Within HISS, a near-interface In vacancy at HfO₂ on In-terminated InAs(001) (1.0 Å into the InAs from interface 2, the lower cation-terminated (001) face of InAs against HfO2, at a site bonded to 2 As + 2 O, Fermi level at the VBM of InAs, against tetragonal In) (remark: one site in one model; includes a wider rearrangement of the stack; a hybrid's energy for a metal is a doubtful reference; not checked against measurements) is found to have a defect formation energy in charge state -2 of 5.13 eV and a defect formation energy in charge state -3 of 5.96 eV. Within HISS, an O vacancy near the interface of amorphous Y2O3 on amorphous SiO2 (5.6 Å into the amorphous SiO2 from interface 1, at a site bonded to 2 Si, Fermi level at the VBM of amorphous Y2O3, against O2 molecules) (remark: one site in one model; includes a wider rearrangement of the stack; an unsure charge correction; not checked against measurements) is found to have a defect formation energy in charge state +2 of 1.30 eV.